First-principles data

Q: What does r2SCAN meta-GGA give for Li₂NbO₆Ta in P4mm?
A: The calculated widest gap near the Fermi level is 2.551 eV and the calculated gap between filled and empty levels is 2.551 eV.